Computed values

Fe$_{10}$PtMn (P1) by LDA (remark: doubtful: it includes the strain energy of another functional's geometry) → formation energy -0.1 eV/atom
SnAuPdSb (P3m1) by SevenNet-l3i5 (machine-learned potential) → formation energy -0.3 eV/atom
ordered SnS$_{0.2}$Te$_{0.8}$ (R-3m) by LDA (remark: doubtful: it includes the strain energy of another functional's geometry) → formation energy -0.3 eV/atom
TlY$_{2}$RbS$_{4}$ (P-6m2) by MACE-MPA-0 (machine-learned potential) → formation energy -1.7 eV/atom
MgPbGeSnSe$_{4}$ (Imma) by PET-OMat-S (machine-learned potential) → formation energy -0.5 eV/atom
Mn$_{2}$NbZr (P4/mmm) by OFR2 (remark: doubtful: it includes the strain energy of another functional's geometry) → formation energy -0.1 eV/atom
La2NiAl4Ge2 (I4/mmm) by r2SCAN → formation energy -0.7 eV/atom
ordered W$_{0.25}$Mo$_{0.75}$Ru (P-6m2) by vdW-DF3-opt1 (remark: doubtful: it includes the strain energy of another functional's geometry) → formation energy 0.1 eV/atom
PdRh$_{3}$ (I4/mmm) by PBEsol → formation energy 0.1 eV/atom
Ru$_{4}$Fe$_{2}$Ti$_{3}$Si$_{3}$ (Imm2) by vdW-DF2 → formation energy -0.6 eV/atom
Al$_{10}$CuPtW$_{4}$ (I4/mmm) by TPSS (remark: doubtful: it includes the strain energy of another functional's geometry) → formation energy -0.1 eV/atom
HfNbPt14 (Cmmm) by r2SCAN → formation energy -0.5 eV/atom